According to PBEsol, monoclinic SnPtTe4 (space group P2/m) has a Θ_D (elastic) of 176.9 K.
At the r2SCAN level, tetragonal ZnLa2 (space group P4/mmm) shows a DOS within ~0.2 eV of E_F of 1.148 states/eV per atom, a direction-averaged ω_p of 3.595 eV, an intraband plasma energy for polarisation parallel to the basal plane of 3.913 eV, an unscreened plasma frequency along c of 2.854 eV, a directionally averaged resistivity–mean free path product of 16.05 10⁻¹⁶ Ω m² and a ρ_0λ within the basal plane of 13.54 10⁻¹⁶ Ω m².